Simulation summary

[HSE06 + spin-orbit coupling] rock-salt ScP (space group Fm3̄m), conduction electrons: thermopower at 600 K for a doping level of 1e+18 cm⁻³ = -9 μV K⁻¹, thermopower at 600 K for a doping level of 1e+19 cm⁻³ = -9 μV K⁻¹, thermopower at 600 K for a doping level of 1e+20 cm⁻³ = -10 μV K⁻¹, thermopower at 600 K for a doping level of 1e+21 cm⁻³ = -15 μV K⁻¹
[HSE06 + spin-orbit coupling] tetragonal NbO₅P, positive charge carriers (holes): thermopower at 600 K for a doping level of 1e+18 cm⁻³ = 818 μV K⁻¹, thermopower at 600 K for a doping level of 1e+19 cm⁻³ = 619 μV K⁻¹, thermopower at 600 K for a doping level of 1e+20 cm⁻³ = 421 μV K⁻¹, thermopower at 600 K for a doping level of 1e+21 cm⁻³ = 226 μV K⁻¹
[HSE06 + spin-orbit coupling] CdCu₂SiTe₂S₂ (space group Fmm2), positive charge carriers (holes): thermopower at 600 K for a doping level of 1e+18 cm⁻³ = 649 μV K⁻¹, thermopower at 600 K for a doping level of 1e+19 cm⁻³ = 452 μV K⁻¹, thermopower at 600 K for a doping level of 1e+20 cm⁻³ = 266 μV K⁻¹, thermopower at 600 K for a doping level of 1e+21 cm⁻³ = 108 μV K⁻¹
[HSE06 + spin-orbit coupling] Sn₂ZnBaF₈ (space group P1̄), conduction electrons: thermopower at 600 K for a doping level of 1e+18 cm⁻³ = -710 μV K⁻¹, thermopower at 600 K for a doping level of 1e+19 cm⁻³ = -512 μV K⁻¹, thermopower at 600 K for a doping level of 1e+20 cm⁻³ = -318 μV K⁻¹, thermopower at 600 K for a doping level of 1e+21 cm⁻³ = -148 μV K⁻¹
[HSE06 + spin-orbit coupling] SiC₂N₄ (space group Pn3̄m), positive charge carriers (holes): thermopower at 600 K for a doping level of 1e+18 cm⁻³ = 772 μV K⁻¹, thermopower at 600 K for a doping level of 1e+19 cm⁻³ = 574 μV K⁻¹, thermopower at 600 K for a doping level of 1e+20 cm⁻³ = 375 μV K⁻¹, thermopower at 600 K for a doping level of 1e+21 cm⁻³ = 177 μV K⁻¹
[r2SCAN + spin-orbit coupling] Ti₂Sr₃O₅F₄ (space group I4/mmm), positive charge carriers (holes): thermopower at 600 K for a doping level of 1e+18 cm⁻³ = 674 μV K⁻¹, thermopower at 600 K for a doping level of 1e+19 cm⁻³ = 476 μV K⁻¹, thermopower at 600 K for a doping level of 1e+20 cm⁻³ = 279 μV K⁻¹, thermopower at 600 K for a doping level of 1e+21 cm⁻³ = 97 μV K⁻¹
[r2SCAN + spin-orbit coupling] ZnCd₂Hg₂Se₅ (space group I4̄m2), positive charge carriers (holes) (remark: The undoped crystal's own electrons and holes change the coefficient by 10 μV/K or more up to 10¹⁹ per cm³ at 600 K and up to 10²⁰ at 900 K, and the second set's often at heavier doping and lower temperature too. Those values, of which some even have their sign reversed, hang on the gap, and on giving electrons and holes the same relaxation time. r2SCAN usually makes a gap too narrow. HSE06 gives these bands a gap of 0.68 eV): thermopower at 600 K for a doping level of 1e+18 cm⁻³ = -107 μV K⁻¹, thermopower at 600 K for a doping level of 1e+19 cm⁻³ = 342 μV K⁻¹, thermopower at 600 K for a doping level of 1e+20 cm⁻³ = 218 μV K⁻¹, thermopower at 600 K for a doping level of 1e+21 cm⁻³ = 82 μV K⁻¹
[HSE06 + spin-orbit coupling] ScRbS₂ (space group R3̄m), conduction electrons: thermopower at 600 K for a doping level of 1e+18 cm⁻³ = -647 μV K⁻¹, thermopower at 600 K for a doping level of 1e+19 cm⁻³ = -449 μV K⁻¹, thermopower at 600 K for a doping level of 1e+20 cm⁻³ = -256 μV K⁻¹, thermopower at 600 K for a doping level of 1e+21 cm⁻³ = -97 μV K⁻¹
[r2SCAN + spin-orbit coupling] TcO₃F (space group P2₁/c), positive charge carriers (holes) (remark: The holes are so heavy that they may hop rather than move in bands, which the calculation assumes): thermopower at 600 K for a doping level of 1e+18 cm⁻³ = 830 μV K⁻¹, thermopower at 600 K for a doping level of 1e+19 cm⁻³ = 631 μV K⁻¹, thermopower at 600 K for a doping level of 1e+20 cm⁻³ = 433 μV K⁻¹, thermopower at 600 K for a doping level of 1e+21 cm⁻³ = 236 μV K⁻¹
[HSE06 + spin-orbit coupling] CdCu₂SiSe₃S (space group Cm), conduction electrons: thermopower at 600 K for a doping level of 1e+18 cm⁻³ = -352 μV K⁻¹, thermopower at 600 K for a doping level of 1e+19 cm⁻³ = -169 μV K⁻¹, thermopower at 600 K for a doping level of 1e+20 cm⁻³ = -56 μV K⁻¹
[HSE06 + spin-orbit coupling] VCu₃O₄ (space group I4̄2m), conduction electrons: thermopower at 600 K for a doping level of 1e+18 cm⁻³ = -593 μV K⁻¹, thermopower at 600 K for a doping level of 1e+19 cm⁻³ = -398 μV K⁻¹, thermopower at 600 K for a doping level of 1e+20 cm⁻³ = -229 μV K⁻¹, thermopower at 600 K for a doping level of 1e+21 cm⁻³ = -132 μV K⁻¹
[HSE06 + spin-orbit coupling] Al₂O₃ (space group Pbcn), conduction electrons: thermopower at 600 K for a doping level of 1e+18 cm⁻³ = -456 μV K⁻¹, thermopower at 600 K for a doping level of 1e+19 cm⁻³ = -262 μV K⁻¹, thermopower at 600 K for a doping level of 1e+20 cm⁻³ = -98 μV K⁻¹
[r2SCAN + spin-orbit coupling] antifluorite Mg₂Si, conduction electrons (remark: The undoped crystal's own electrons and holes change the coefficient by 10 μV/K or more up to 10¹⁹ per cm³ at 600 K and up to 10¹⁹ at 900 K, and the second set's often at heavier doping and lower temperature too. Those values hang on the gap, and on giving electrons and holes the same relaxation time. r2SCAN usually makes a gap too narrow. HSE06 gives these bands a gap of 0.55 eV): thermopower at 600 K for a doping level of 1e+18 cm⁻³ = -211 μV K⁻¹, thermopower at 600 K for a doping level of 1e+19 cm⁻³ = -336 μV K⁻¹, thermopower at 600 K for a doping level of 1e+20 cm⁻³ = -176 μV K⁻¹, thermopower at 600 K for a doping level of 1e+21 cm⁻³ = -80 μV K⁻¹
[HSE06 + spin-orbit coupling] BiAgCaF₆ (space group P4₂nm), positive charge carriers (holes) (remark: The holes are so heavy that they may hop rather than move in bands, which the calculation assumes): thermopower at 600 K for a doping level of 1e+18 cm⁻³ = 820 μV K⁻¹, thermopower at 600 K for a doping level of 1e+19 cm⁻³ = 621 μV K⁻¹, thermopower at 600 K for a doping level of 1e+20 cm⁻³ = 422 μV K⁻¹, thermopower at 600 K for a doping level of 1e+21 cm⁻³ = 220 μV K⁻¹
[HSE06 + spin-orbit coupling] NiHfSi (space group Pnma), positive charge carriers (holes): thermopower at 600 K for a doping level of 1e+18 cm⁻³ = -34 μV K⁻¹, thermopower at 600 K for a doping level of 1e+19 cm⁻³ = -33 μV K⁻¹, thermopower at 600 K for a doping level of 1e+20 cm⁻³ = -18 μV K⁻¹, thermopower at 600 K for a doping level of 1e+21 cm⁻³ = 49 μV K⁻¹
[r2SCAN + spin-orbit coupling] ZnBaP₂O₇ (space group P1̄), conduction electrons: thermopower at 600 K for a doping level of 1e+18 cm⁻³ = -507 μV K⁻¹, thermopower at 600 K for a doping level of 1e+19 cm⁻³ = -311 μV K⁻¹, thermopower at 600 K for a doping level of 1e+20 cm⁻³ = -134 μV K⁻¹
[r2SCAN + spin-orbit coupling] Mg₄P₆N₁₂Te (space group I4̄3m), conduction electrons: thermopower at 600 K for a doping level of 1e+18 cm⁻³ = -557 μV K⁻¹, thermopower at 600 K for a doping level of 1e+19 cm⁻³ = -364 μV K⁻¹, thermopower at 600 K for a doping level of 1e+20 cm⁻³ = -197 μV K⁻¹, thermopower at 600 K for a doping level of 1e+21 cm⁻³ = -87 μV K⁻¹
[r2SCAN + spin-orbit coupling] pyrite-type RuTe₂, positive charge carriers (holes) (remark: The undoped crystal's own electrons and holes change the coefficient by 10 μV/K or more up to 10¹⁸ per cm³ at 300 K, up to 10²⁰ at 600 K and up to 10²¹ at 900 K, and the second set's often at heavier doping and lower temperature too. Those values, of which some even have their sign reversed, hang on the gap, and on giving electrons and holes the same relaxation time. r2SCAN usually makes a gap too narrow. HSE06 gives these bands a gap of 0.72 eV): thermopower at 600 K for a doping level of 1e+18 cm⁻³ = -153 μV K⁻¹, thermopower at 600 K for a doping level of 1e+19 cm⁻³ = -99 μV K⁻¹, thermopower at 600 K for a doping level of 1e+20 cm⁻³ = 348 μV K⁻¹, thermopower at 600 K for a doping level of 1e+21 cm⁻³ = 251 μV K⁻¹
[HSE06 + spin-orbit coupling] Y₂O₄ (space group C2/m), conduction electrons: thermopower at 600 K for a doping level of 1e+18 cm⁻³ = -728 μV K⁻¹, thermopower at 600 K for a doping level of 1e+19 cm⁻³ = -530 μV K⁻¹, thermopower at 600 K for a doping level of 1e+20 cm⁻³ = -334 μV K⁻¹, thermopower at 600 K for a doping level of 1e+21 cm⁻³ = -150 μV K⁻¹
[HSE06 + spin-orbit coupling] NbAlBaO₅ (space group C2/c), conduction electrons: thermopower at 600 K for a doping level of 1e+18 cm⁻³ = -773 μV K⁻¹, thermopower at 600 K for a doping level of 1e+19 cm⁻³ = -574 μV K⁻¹, thermopower at 600 K for a doping level of 1e+20 cm⁻³ = -376 μV K⁻¹, thermopower at 600 K for a doping level of 1e+21 cm⁻³ = -180 μV K⁻¹
[HSE06 + spin-orbit coupling] SrCuScSeS2 (space group Cmcm), electrons: thermopower at 600 K for a doping level of 1e+18 cm⁻³ = -562 μV K⁻¹, thermopower at 600 K for a doping level of 1e+19 cm⁻³ = -366 μV K⁻¹, thermopower at 600 K for a doping level of 1e+20 cm⁻³ = -181 μV K⁻¹, thermopower at 600 K for a doping level of 1e+21 cm⁻³ = -61 μV K⁻¹
[r2SCAN + spin-orbit coupling] BeCd₃S₄ (space group I4̄2m), positive charge carriers (holes): thermopower at 600 K for a doping level of 1e+18 cm⁻³ = 701 μV K⁻¹, thermopower at 600 K for a doping level of 1e+19 cm⁻³ = 504 μV K⁻¹, thermopower at 600 K for a doping level of 1e+20 cm⁻³ = 312 μV K⁻¹, thermopower at 600 K for a doping level of 1e+21 cm⁻³ = 148 μV K⁻¹
[HSE06 + spin-orbit coupling] La3GaO6 (space group Cmc21), electrons: thermopower at 600 K for a doping level of 1e+18 cm⁻³ = -508 μV K⁻¹, thermopower at 600 K for a doping level of 1e+19 cm⁻³ = -312 μV K⁻¹, thermopower at 600 K for a doping level of 1e+20 cm⁻³ = -135 μV K⁻¹, thermopower at 600 K for a doping level of 1e+21 cm⁻³ = -41 μV K⁻¹
[HSE06] TiDyO₃Cl (space group C2/m), conduction electrons (remark: The electrons are so heavy that they may hop rather than move in bands, which the calculation assumes): thermopower at 600 K for a doping level of 1e+18 cm⁻³ = -773 μV K⁻¹, thermopower at 600 K for a doping level of 1e+19 cm⁻³ = -574 μV K⁻¹, thermopower at 600 K for a doping level of 1e+20 cm⁻³ = -376 μV K⁻¹, thermopower at 600 K for a doping level of 1e+21 cm⁻³ = -175 μV K⁻¹